Calculated properties

Formula  System  Method  Remark  Result
*MoO(C$_2$H$_5$)Cl$_2$ → *MoO(C$_2$H$_4$)Cl$_2$ + *H over Mo(110)  -  harmonic transition-state theory on RPBE//rev-vdW-DF2  -  lg(k$_{fwd}$/s⁻¹) at 200 °C 6.3; lg(k$_{fwd}$/s⁻¹) at 300 °C 7.5; lg(k$_{fwd}$/s⁻¹) at 400 °C 8.3; log10 of the reverse reaction rate per site in s⁻¹ at unit coverages and 300 °C 3.7
the reaction Ru(CF3C(O)CC(CF3)O)* → Ru* + CF3C(O)CC(CF3)O* on Ru(0001)  -  harmonic transition-state theory on rev-vdW-DF2  this method missed its lab check on barriers; the saddle has no imaginary mode on a rigid slab  lg(k$_{fwd}$/s⁻¹) at 200 °C 6.8; lg(k$_{fwd}$/s⁻¹) at 300 °C 7.9; lg(k$_{fwd}$/s⁻¹) at 400 °C 8.7; log10 of the reverse reaction rate per site in s⁻¹ at unit coverages and 300 °C 8.2
the reaction CH3CH(CH3)OH* → CH3C(CH3)OH* + H* on Ir(111)  -  harmonic transition-state theory on RPBE//rev-vdW-DF2  -  lg(k$_{fwd}$/s⁻¹) at 200 °C 5.1; lg(k$_{fwd}$/s⁻¹) at 300 °C 6.6; lg(k$_{fwd}$/s⁻¹) at 400 °C 7.7; log10 of the reverse reaction rate per site in s⁻¹ at unit coverages and 300 °C 8.7; log10 of the reaction probability per incident gas molecule at 300 °C -10.8
NH$_2$(ads) → NH(ads) + H(ads) on tetragonal MoSi$_2$(110) (Mo/Si termination)  -  harmonic transition-state theory on r2SCAN+rVV10//rev-vdW-DF2  the same calculation in rev-vdW-DF2 missed its lab check on barriers; a much lower path may exist  lg(k$_{fwd}$/s⁻¹) at 200 °C 2.2; lg(k$_{fwd}$/s⁻¹) at 300 °C 4.1; lg(k$_{fwd}$/s⁻¹) at 400 °C 5.5; log10 of the reverse reaction rate per site in s⁻¹ at unit coverages and 300 °C -0.6
surface reaction Rh(cyclo[CCHCHCHCH])(cod)(ads) → Rh(cod)(ads) + cyclo[CCHCHCHCH](ads) on Rh(211)  cod: 1,5-cyclooctadiene  harmonic transition-state theory on optB88-vdW//rev-vdW-DF2  the same calculation in rev-vdW-DF2 missed its lab check on barriers; no saddle, and the path may rise further  lg(k$_{fwd}$/s⁻¹) at 200 °C 7.7; lg(k$_{fwd}$/s⁻¹) at 300 °C 8.6; lg(k$_{fwd}$/s⁻¹) at 400 °C 9.3; log10 of the reverse reaction rate per site in s⁻¹ at unit coverages and 300 °C 4.4